First-principles data

r2SCAN+rVV10 run on amorphous SiO2 with 4.1 OH per nm², reaction C4H12NSi* + H2O → C4H13NOSi + H* at a full inhibitor layer of bis(dimethylamino)dimethylsilane (bound by SiMe2(NMe2)2 + H* → SiC4H12N* + C2H7N; 2.1 per nm²), 1.45 nm² cell (remark: one patch of a glass that a learned potential made; the slab has a lower form) finished: dTS(Si–O) of the bond formed in the reaction = 1.89 Å, dTS(H–O) of the bond formed in the reaction = 1.75 Å, dTS(O–H) of the bond cleaved in the reaction = 0.98 Å, dTS(Si–O) of the bond cleaved in the reaction = 2.11 Å, lower bound for the imaginary normal-mode frequency of the first-order saddle point = 126 cm⁻¹, zero-point correction to the TS energy referenced to the separated reactants = 0.12 eV
r2SCAN+rVV10 run on silicon (100) surface in the 2×1 reconstruction with one chlorine atom at each end of every dimer, etch step (*Si)2(*SiCl)SiCl + H2O(g) → (*Si)2SiCl(OH) + *SiHCl (H2O breaking the Si-Si dimer bond), A_cell = 1.18 nm² finished: Si-O distance at the transition state (a bond that the reaction forms) = 1.79 Å, Si-H distance at the transition state (a bond that the reaction forms) = 1.89 Å, scissile O–H bond length in the transition structure = 1.11 Å, scissile Si–Si bond length in the transition-state geometry = 3.19 Å, lower limit for the imaginary reaction-coordinate frequency of the activated complex = 657 cm⁻¹